Formula, Case, Functional, Remark, "max(E_later − E_earlier) over all pairs of states on the reaction pathway, desorption included [eV]"
Si(111) surface with each topmost Si atom bonded to one H atom, "etch step (*Si)3Si• + F2(g) → (*Si)3SiF + F(g) (the dangling bond taking F from F2), 1.15 nm² cell", r2SCAN+rVV10, this method missed its lab check on barriers; no saddle was found; other bonds change too; semilocal DFT tends to lower or remove radicals' barriers, 3.27